* ordered CdTe0.25S0.75 [#215]: PET-MAD-S 1.6 (machine-learned potential) highest zone-centre vibration of the computed cell 263.9 cm⁻¹, energy of mixing from CdTe and CdS in the F-43m structure 31.21 meV/atom
* LiRh2As(110) surface [#225], film thickness 10.3 Å: r2SCAN+rVV10 density of states within about 0.2 eV of the Fermi level 0.423 states/eV per atom
* TiNbAlC [#164], neutral Al-site vacancy (VAl), periodic cell with 32 atoms: PBEsol density of states within about 0.4 eV of the Fermi level 0.471 states/eV per atom
* ordered Ga0.5Al0.5As0.5P0.5 [#24]: PBE volume 22.3 Å³ per atom